{"formula": "film of BaZrO₃(110) on Cu₂ZnGeS₄(110)", "xc": "r2SCAN+rVV10", "work of separation [J/m²]": 1.12, "shortest distance across [Å]": 1.89, "interface dipole [eV]": -1.49}